Simulation summary

crystal, symmetry, theory, result
PtCu₂Al₂, "Cm, No. 8", r2SCAN, volume 13.3 A^3/atom
ScInSb₂Se₆, "Pm, No. 6", rVV10, modulus of rigidity (Hill average) 15.81 GPa; Young's modulus (Voigt–Reuss–Hill average) 41.32 GPa; maximum phonon frequency at Γ (simulation cell) 235.3 cm-1; energy relative to the composition-weighted average of ScSbSe₃ and InSbSe₃ in their P21/m forms 5.012 meV per atom; νH 0.307